{"compound": "interstitial oxygen close to the interface of m-HfO2(001) with amorphous SiO2", "system": "6.3 Å into the monoclinic HfO2 from interface 1, bonded to 3 Hf + 1 O at charge +2, bonded to 3 Hf at charge -2", "method": "HISS", "remark": "one site in one model; the defect moves or rebonds away from this site; its depth differs with its charge; the same calculation in HSE06 missed its lab check", "transition level above valence band of monoclinic HfO2 (0/-2) [eV]": 2.84}